{"compound": "amorphous Si3N4 with 4.3 NH2 and 4.3 NH per nm²", "system": "reaction [C6H5S]* + MoO2Cl2 → Cl* + [C6H5S]MoO2Cl at a full inhibitor layer of benzenethiol (bound by PhSH + NH2* → C6H5S* + NH3; 3.4 per nm²), less one molecule per cell,, 1.16 nm² cell, gas at 10 Pa", "method": "transition-state theory on HSE06-D3(BJ)//r2SCAN+rVV10", "remark": "not checked against measurements; its edge-sharing tetrahedra may be unusually reactive; one patch of a glass that a learned potential made; the slab has a lower form; with estimated vibrations", "log10 of the net rate per site in s⁻¹, ignoring competing reactions (250 °C)": -9.9, "log10 of the net rate per site in s⁻¹, ignoring competing reactions (400 °C)": -7.7, "log10 of the net rate per site in s⁻¹, ignoring competing reactions (550 °C)": -6.3}
{"compound": "near-interfacial V_O in an amorphous Al2O3/InGa3Zn2O8 bilayer, both layers amorphous", "system": "0.8 Å into the amorphous InGa3Zn2O8 from interface 2, total charge +2, reaction: H in the O vacancy + H on a nearby anion → the vacancy + H2", "method": "HSE06 + transition-state theory with a kT/h prefactor", "remark": "one path at one site in one model; not checked against measurements", "log10 of the zero-point-corrected reverse rate per second (at 125 °C)": -2.0, "log10 of the zero-point-corrected reverse rate per second (at 400 °C)": 4.3}
{"compound": "an extra Cu atom in amorphous ZrSiO4", "system": "charge +1, mean over cells", "method": "HSE06 on r2SCAN geometries", "remark": "not checked against measurements; a learned potential made the glass", "barrier to migrate 10 Å from its lowest site [eV]": 1.29}
{"compound": "a-InGaZnO (In:Ga:Zn = 1:3:2)", "system": "O vacancy holding one H (charge 0; as H on metal; the missing O was bonded to 1 In, 1 Ga and 1 Zn; nearest metals Zn at 1.9 Å, In at 2.2 Å, Ga at 2.9 Å, Zn at 3.3 Å and Zn at 3.7 Å)", "method": "LAK on r2SCAN geometries", "remark": "not checked against measurements; a learned potential made the glass; this form is never the stable one in HSE06", "standard deviation of the whole ESR pattern from In, Ga and H hyperfine splittings [mT]": 274.1, "standard deviation of the whole ESR pattern from In, Ga and H hyperfine splittings (without the nucleus that adds most) [mT]": 21.5, "participation ratio of the spin (as a share of a cell of about 170 atoms)": 0.052}
{"compound": "free pair of neutral selenium and lanthanum atoms", "system": "lowest electronic state found, unrestricted calculation", "method": "scalar-relativistic r2SCAN", "net number of unpaired spins (0.7 Å apart)": 3, "net number of unpaired spins (0.8 Å apart)": 1, "net number of unpaired spins (0.9 Å apart)": 1, "net number of unpaired spins (1 Å apart)": 1, "net number of unpaired spins (1.1 Å apart)": 3, "net number of unpaired spins (1.2 Å apart)": 3}
{"compound": "dried amorphous SiO2 surface exposing strained Si sites (free OH density 1.4 nm⁻²)", "system": "inhibitor layer of aniline (bound by aniline → C6H6N* + H*, opening a bond of the surface), 1.45 nm² supercell", "method": "rev-vdW-DF2//r2SCAN+rVV10", "remark": "r2SCAN+rVV10 missed its lab check on layers' densities and losses; one patch of a glass that a learned potential made; sensitive to the site; the slab has a lower form", "reaction energy per added molecule (from 0 to 0.7 per nm²) [eV]": -2.34}
{"compound": "amorphous Al2O3 surface with an OH density of 7.2 nm⁻²", "system": "reaction [C4H12NSi]* + Mo(CO)6 → [C4H12NSi]Mo(CO)5* + CO at a full inhibitor layer of bis(dimethylamino)dimethylsilane (bound by SiMe2(NMe2)2 + H* → SiC4H12N* + C2H7N; 1.8 per nm²), less one molecule per cell,, 1.11 nm² supercell", "method": "optB88-vdW//r2SCAN+rVV10", "remark": "not checked against measurements; one patch of a glass that a learned potential made; the slab has a lower form", "transition-state energy (relative to the separated reactants) [eV]": 0.66, "activation barrier (from the adsorbed state) [eV]": 1.58, "reaction energy (from the separated reactants to the adsorbed products) [eV]": 0.06, "reaction energy (from the separated reactants to the separated products) [eV]": 0.16}
{"compound": "free pair of neutral phosphorus and zinc atoms", "system": "collision: head-on, energy: CM frame, electronic state: lowest found", "method": "scalar-relativistic Hartree-Fock", "remark": "not checked against measurements", "distance of closest approach (at 1000 eV) [Å]": 0.4776, "distance of closest approach (at 3000 eV) [Å]": 0.3191}
{"compound": "fluorinated (10-10)-oriented wurtzite ZnO, fluorine areal density 11.9×10¹⁴ cm⁻²", "system": "ligand transfer F* + GaCl3 → Cl* + GaFCl2, which hands Cl to a top Zn atom (originally bonded to 4 F and 1 O), 1.34 nm² surface cell", "method": "rev-vdW-DF2//r2SCAN+rVV10", "remark": "r2SCAN+rVV10 missed its lab check on barriers; a higher saddle may lie on the way; a lower path may exist; a surface atom is also pulled from its site; the barrier may be largely the molecule's release from another site; the surface is metastable, as it has a lower form", "activation barrier (from the adsorbed state) [eV]": 0.56, "transition-state energy (relative to the separated reactants) [eV]": -0.24, "reverse barrier (from the adsorbed products) [eV]": 0.76}
{"compound": "a-InGaZnO (In:Ga:Zn = 1:2:1)", "system": "O atom (bonded to 3 Ga; 3.01 Å from the defect) at interstitial H (charge -1; as H on metal; nearest metals In at 1.8 Å, In at 2.6 Å, In at 3.2 Å, In at 3.4 Å and Ga at 3.4 Å)", "method": "r2SCAN", "remark": "such values missed their lab check; a learned potential made the glass; usually not the lowest form at this charge", "quadrupole coupling C_Q of ¹⁷O [MHz]": 6.00, "field-gradient asymmetry η": 0.26}
{"compound": "polar α-In2Se3-type monolayer Ga2Se3 covered with a monolayer of HfSe2", "system": "commensurate 1×1/1×1 heterobilayer, strain applied to the polar layer, whose dipole points at HfSe2 on its 4-fold coordinated face", "method": "HSE06 on r2SCAN+rVV10 geometries", "remark": "not checked against measurements", "theoretical band gap [eV]": 0.4}
{"compound": "hexagonal La2O3", "system": "Ru interstitial", "method": "HSE06", "remark": "a lower state may be missing; less sure for a partly filled d or f shell; r2SCAN misplaces the host's 4f levels; an unsure finite-size correction; the host's gap may be too narrow; this method missed its lab check", "transition level above valence band (+5/+4) [eV]": 0.84, "transition level below conduction band (+5/+4) [eV]": 4.43}
{"compound": "polar orthorhombic (Pca21) HfO2 with La on 3.12% of the cation sites and Ta on 3.12% of the cation sites", "system": "stress-free, one quasi-random Hf30LaTaO64 cell, lowest unconstrained path found for polarization reversal in 32 formula units", "method": "LDA", "remark": "not checked against measurements", "switching barrier [meV per formula unit]": 58.3}
{"compound": "gas-phase reaction CH2CHCHCHCCH → CH2CCHCHCCH + H", "method": "ωB97M(2)//PBE0-D3(BJ)", "reaction enthalpy at 298 K [kJ/mol]": 404.8}
{"compound": "reaction Ni(CH2CHCH2)(Cp)* → Ni(CH2CHCH2)* + (Cp)* on Al/Ni-terminated NiAl(110) precovered with 12.8 Al per nm²", "system": "surface cell area 0.94 nm²", "method": "RPBE//rev-vdW-DF2", "remark": "DFT didn't follow the whole path", "activation barrier from the adsorbed reactant [eV]": 0.60, "energy of the transition state relative to the gas-phase reactant [eV]": 0.63}
{"compound": "amorphous HfO2 surface with an OH density of 6.7 nm⁻²", "system": "reaction O-[C3H9Si]* + Hf(NMe2)4 → O-Hf(NMe2)3* + [C3H9Si]NMe2 (Hf(NMe2)4 = tetrakis(dimethylamido)hafnium) at a full inhibitor layer of hexamethyldisilazane (bound by SiMe3(NHSiMe3) + H* → SiC3H9* + SiC3H11N; 2.5 per nm²), 1.19 nm² supercell", "method": "r2SCAN+rVV10", "remark": "not checked against measurements; an unconfirmed saddle; one patch of a glass that a learned potential made; other bonds change too", "transition-state energy (relative to the separated reactants) [eV]": 0.83, "activation barrier (from the adsorbed state) [eV]": 1.64}